{"formula": "amorphous InGaZnO_x (In/Ga/Zn molar ratio 2/3/1)", "case": "Ga atom (bonded to 5 O; 3.95 Å from the defect) at interstitial H (charge -1; as a hydroxyl; nearest metals Ga at 2.3 Å, Zn at 2.5 Å, In at 2.6 Å, Ga at 3.1 Å and In at 3.1 Å)", "xc": "HSE06 on r²SCAN geometries", "remark": "such values missed their lab check; a learned potential made the glass; metals trap two of the electrons, and in HSE06 such forms are almost never as stable as charge +1; includes a lasting rearrangement of the glass", "⁷¹Ga quadrupolar coupling constant C_Q [MHz]": 13.3}
{"formula": "one Pb atom on free-standing monolayer 1T-SnS2 with one S vacancy in the upper face", "case": "where it lands from below", "xc": "r²SCAN+rVV10", "remark": "this method missed its lab check", "Δz from the sheet mid-plane (positive upward) [Å]": -3.39}
{"formula": "β-Si₃N₄(0001) covered with NH₂ (6.0 nm⁻²) and NH (6.0 nm⁻²)", "case": "band of the Si-N stretch of NH2 bonded to Hf and Si (the lower in wavenumber of 2 such; 2 modes per cell) at the reacting site before the step N-HfCl2(NH2)* + NH3 → N-HfCl(NH2)2* + HCl (earlier: HfCl4 binds at N-H and loses Cl as HCl, then NH3 replaces the grafted group's Cl with NH2, releasing HCl), 1.5 nm² per periodic cell", "xc": "rev-vdW-DF2", "mean bond distance of the stretching bonds [Å]": 1.783}
{"formula": "ordered In₀.₂₅Al₀.₇₅P", "sg": "P4̄3m, #215", "case": "Nb(Al) defect, ordered alloy", "xc": "HSE", "remark": "a charge may not be stable", "most positive stable charge state [e]": 2, "minimum stable charge state [e]": -1}
{"formula": "Ga at the coincidence boundary between Mo (001) and TiN (001)", "case": "1 solute per 0.79 nm², 8:9 surface unit cell match, twist angle 45°, TiN strain -0.7% and -0.7%", "xc": "r²SCAN", "remark": "not checked against measurements; an idealized interface, with no sites tried inside the TiN", "free-surface segregation energy of a solute from a substitutional site in bulk Mo to the Mo fracture surface (negative if bound) [eV]": -1.90}
{"formula": "gaseous VH(OEt)3", "case": "name: triethoxohydridovanadium", "xc": "B2GP-PLYP-D3(BJ)//ωB97X-D3(BJ)", "remark": "not checked against measurements", "IP_vert [eV]": 6.86, "adiabatic ionization potential with rearrangement of the cation [eV]": 6.20, "vertical electron affinity (VEA) [eV]": 0.24, "adiabatic electron affinity [eV]": 1.26, "anion VDE [eV]": 2.06}
{"formula": "non-crystalline Ga-Zn oxide of metal composition Ga:Zn = 5:1", "case": "O atom (neighbours Ga at 1.81 Å (which has 3 O), Ga at 1.88 Å (4 O), Ga at 1.97 Å (5 O); 1.96 Å from the defect) at an O vacancy with one H 2.3 Å away (charge 0; as H on metal; the missing O was bonded to 3 Ga; the metals nearest to the vacant site are Ga at 1.6 Å, Ga at 1.7 Å, Ga at 1.9 Å, Zn at 3.2 Å and Ga at 3.3 Å)", "xc": "LAK on r²SCAN geometries", "remark": "not checked against measurements; a learned potential made the glass; this form is never the stable one in HSE06", "isotropic ¹⁷O hyperfine constant a_iso [MHz]": -45.1, "¹⁷O hyperfine coupling Axx (smallest-magnitude principal value) [MHz]": -29.2, "principal value of A(¹⁷O) with the second-largest magnitude [MHz]": -29.4, "oxygen-17 principal hyperfine parameter A of largest magnitude [MHz]": -76.7}
{"formula": "gas-phase ligand-exchange reaction GaF₃ + SnCl₄ → GaClF₂ + SnCl₃F", "xc": "PW6B95-D3(BJ) on a saddle from the learned potential OrbMol-v2", "remark": "not checked against measurements; DFT didn't confirm this saddle", "electronic energy of the transition state for step 2 of 2 on the singlet pathway relative to the separated reactants [kJ mol⁻¹]": -72.7}
{"formula": "antipolar orthorhombic (Pbca) HfO2 with Sc on 12.5% of the cation sites and W on 6.25% of the cation sites", "case": "stress-free, one quasi-random Hf26Sc4W2O64 cell", "xc": "r²SCAN+rVV10", "effective number of nearest neighbors of O": 3.4, "mean O bond length [Å]": 2.114}
{"formula": "bare TiN(100)", "case": "ordered monolayer of the alcohol C4H10O (R-OH → RO* + ½ H2, R = butyl), 3.74 molecules per nm², 1 per cell", "xc": "rev-vdW-DF2", "remark": "this kind of calculation missed its lab check; such changes were mostly too negative", "work function shift ΔΦ on coating [eV]": 0.01}
{"formula": "Si(CH3)3(OH) adsorbed on W(110)", "xc": "r²SCAN+rVV10//rev-vdW-DF2", "remark": "the same calculation in rev-vdW-DF2 missed its lab check on binding energies", "Gibbs free energy change on adsorption (harmonic) at 200 °C and 10 Pa [eV]": 0.04, "Gibbs free energy change on adsorption (harmonic) at 300 °C and 10 Pa [eV]": 0.30, "Gibbs free energy change on adsorption (harmonic) at 400 °C and 10 Pa [eV]": 0.55}
{"formula": "Si₀.₅Ge₀.₅(100)-(2×1) with one Cl per dimer atom", "case": "etch step (*Ge)SiCl3 + Cl(g) → *Ge• + SiCl4(g) (Cl• breaking the last Si-Ge back bond, from the Si side; once the site has reacted with 2 Cl2), at a site where one Si atom starts bonded to Cl at 2.07, Cl at 2.07, Cl at 2.09, Cl at 2.68, Ge at 2.55 Å, 1.22 nm² cell", "xc": "RPBE//r²SCAN+rVV10", "remark": "r2SCAN+rVV10 missed its lab check on barriers; includes the strain of a crowded layer; one random arrangement of the alloy; semilocal DFT tends to lower or remove radicals' barriers", "energy barrier from the adsorbed state [eV]": 0.45}
{"formula": "amorphous InGaZnO_x (In/Ga/Zn molar ratio 1/3/6)", "case": "Zn atom (bonded to 4 O at 1.85 to 2.11 Å), sample 6, generated by quenching, no defect introduced", "xc": "r²SCAN with semicore states", "remark": "such values missed their lab check; a learned potential made the glass; the sign means little, as η is near 1", "nuclear quadrupole coupling constant C_Q of ⁶⁷Zn [MHz]": -27.4}
{"formula": "amorphous SiBCN (hydrogen content 8 at.%, cell composition Si₂₈B₂₄N₅₄C₈H₁₀)", "case": "reaction B-C + CH3OH → B-OCH3 + H-C of one molecule with one B-C bond, at one 1.53 Å bond picked for a low transition state, with the attacked B bonded to 2 N and 1 C, and the leaving C to 2 B and 2 Si at angles of 86°, 113° and 129° to the bond, with the molecule beside it, before it reacts", "xc": "r²SCAN+rVV10", "remark": "the glass is a bond-switching model", "QTAIM charge of the attacked B center [e]": 2.15, "QTAIM charge of the leaving C atom [e]": -2.65, "QTAIM charge of the molecule's O atom [e]": -1.19, "Bader charge q(H) of the transferred atom [e]": 0.61}
{"formula": "gallium phosphide GaP", "case": "(Vac(P)–N(P)) defect complex, charge 0, spin 1/2, about C1 symmetry, nucleus: P with 4 Ga at 2.35 to 2.38 Å, 6.16 Å from the atom with the most spin", "xc": "DD-PBE0 on HSE06 geometries", "remark": "this charge is never the stable one; the isotropic part lacks core polarization", "isotropic ³¹P hyperfine coupling constant [MHz]": 61.9, "³¹P anisotropic hyperfine coupling constant b (A∥ = a + 2b) [MHz]": 7.18}
{"formula": "layered hexagonal (held flat) ZnO with Mn on 33.3% of the cation sites", "case": "stress-free, one quasi-random Zn32Mn16O48 cell", "xc": "GGA-PBEsol", "remark": "not checked against measurements", "cell length a [Å]": 3.473, "cell parameter c [Å]": 4.460}